an α-In2Se3-type monolayer of In2Se3, at -1% biaxial strain, in a form that is polar, but stacked as AbBaC, on the polar form's lattice / LDA (remark: not checked against measurements) / energy difference ΔE with respect to the polar phase 12.83 meV per 5-atom cell